When the V_O–La_Hf complex in monoclinic hafnium oxide (space group P2_1/c) (charge -2, spin 1/2, on the O site with 3 Hf at a mean 2.08 Å, about C1 symmetry, nucleus: Hf with 6 O at 2.13 to 2.44 Å, with the most spin) is calculated with hybrid DFT (HSE06) (remark: hardly checked against measurements for such a metal; the orbital term is left out, and may be large; the isotropic part lacks core polarization), the isotropic ¹⁷⁷Hf hyperfine coupling a is 87.4 MHz and the axial ¹⁷⁷Hf hyperfine coupling b (A∥ = a + 2b) is -9.09 MHz. When Hf on In's site next to a vacancy of In in InGaZnO4 (space group P2/m) (Ga and Zn ordered in rows, charge -1, spin 1/2, on the In site with 6 O at a mean 2.19 Å and the In site with 6 O at a mean 2.19 Å, about C1 symmetry, nucleus: Hf with 6 O at 1.96 to 2.25 Å, part of the defect, 5.24 Å from the atom with the most spin) is calculated with r2SCAN on HSE06 geometries (remark: the isotropic part lacks core polarization), the isotropic ¹⁷⁷Hf hyperfine coupling a is -0.18 MHz and the axial ¹⁷⁷Hf hyperfine coupling b (A∥ = a + 2b) is 0.02 MHz. We ran DD-PBE0 on HSE06 geometries on the F_O defect in ordered Hf0.5Zr0.5O2 (space group Pc) (polar orthorhombic phase, Hf and Zr in alternate (001) planes, charge 0, spin 1/2, on the O site with 1 Hf and 2 Zr at a mean 2.11 Å, about C1 symmetry, nucleus: Hf with 7 O at 2.04 to 2.27 Å, 3.49 Å from the atom with the most spin) (remark: hardly checked against measurements for such a metal; the isotropic part lacks core polarization) and found that its isotropic ¹⁷⁷Hf hyperfine coupling a is 6.97 MHz and its axial ¹⁷⁷Hf hyperfine coupling b (A∥ = a + 2b) is -0.37 MHz. We ran hybrid DFT (HSE06) on the V_O defect in zircon-type hafnium silicate (charge +1, spin 1/2, about Cs symmetry, nucleus: Hf with 7 O at 2.02 to 2.26 Å, 3.74 Å from the atom with the most spin) (remark: this charge is never the stable one; the isotropic part lacks core polarization) and found that its isotropic ¹⁷⁷Hf hyperfine coupling a is 18.3 MHz and its axial ¹⁷⁷Hf hyperfine coupling b (A∥ = a + 2b) is 3.59 MHz.